DFT results

DFT-HSE06 predicts that RhLiRb2Br6 (P-3m1, No. 164) (under uniaxial strain of +2% in the [11-20] direction) has a calculated smallest direct gap of 2.832 eV. r2SCAN+D3(BJ) gives SnTiHf2Se8 (C2/m, No. 12) a density of states within about 0.4 eV of the Fermi level of 0.194 states/eV per atom and a highest zone-centre vibration of the computed cell of 282.9 cm⁻¹. DFT-r2SCAN predicts that Mg2GeO4 (Imma, No. 74) (under uniaxial strain of -1% in the [001] direction) has an energy relative to the unstrained cell of 0.619 meV/atom and a uniaxial stress, positive in tension of -1.946 GPa. DFT-PBEsol predicts that CuRh (P4/nmm, No. 129) has an elastic constant C13 of 181.3 GPa, an elastic constant C33 of 244.9 GPa, an elastic constant C44 of 130.0 GPa, a Poisson's ratio (Hill average) of 0.311, a longitudinal speed of sound in a polycrystal of 5.551 km/s and a transverse speed of sound in a polycrystal of 2.909 km/s.